DFT results

transition-state theory on r²SCAN+rVV10 run on model SiOCH: methylated a-SiO2, 2.8 Si-CH3 nm⁻², 1.4 OH nm⁻², reaction O-H* + Mo(MeCp)(CO)2(NO) → O-Mo(CO)2(NO)* + MeCpH (Mo(MeCp)(CO)2(NO) = dicarbonyl(methylcyclopentadienyl)(nitrosyl)molybdenum), 1.45 nm² cell, gas at 10 Pa (remark: not checked against measurements; one patch of a glass that a learned potential made; the slab may have a lower form) finished: Arrhenius activation energy of the gaseous product's desorption step, 250 °C = 1.05 eV, log10 of the pre-exponential factor for product desorption in s⁻¹ at 250 °C = 18.5, log10[k_des(product) (s⁻¹)] at 250 °C = 8.4